Simulation summary

hydrogen-free a-SiOC containing 9 at.% carbon (Si₄₂C₁₀O₆₄ cell), one He atom, site of lowest insertion energy in one supercell, nearest atom of the unperturbed glass 3.03 Å from its center, tightest contact He–O 3.03 Å, thermal motion neglected / r2SCAN+rVV10 (remark: the glass is a bond-switching model) / harmonic wavenumber of the guest with the glass held still (highest mode) 110 cm-1 / harmonic wavenumber of the guest with the glass held still (2nd highest mode) 80 cm-1